Simulation summary

H_i point defect near the interface of a-La2O3 on a-HfO2, site in a-La2O3 at 6.3 Å from interface no. 2, bound to 1 O in the +1 state and to 4 La in the -1 state; HSE06 (remark: one site in one model; the H stays a proton, with its electrons on the stack's own atoms; this method missed its lab check); a_iso (139La, atom with the most spin, q = 0) 318.3 MHz